Formula, Symmetry, Functional, Bulk modulus [GPa]
tetragonal RhTi, P4/mmm, PET-OMat-S (machine-learned potential), 184